Calculated properties

At the ωB97X-D3(BJ) level, the transition state of the gas-phase protolysis Ir(EtCp)(chd) + CH3OH → Ir(CH3O)(chd) + EtCpH (singlet path; EtCpH: 1-ethylcyclopentadiene, chd: 1,3-cyclohexadiene) shows an incipient H–C bond distance of 1.40 angstrom and a H–C Mayer bond order (forming bond) of 0.49.